hexagonal lanthanum oxysulfide, [11-20]–[1-100] shear strain: +4.5% by MACE-MPA-0 (machine-learned potential) => energy relative to the unstrained structure 4.923 meV atom⁻¹, shearing stress 1.766 GPa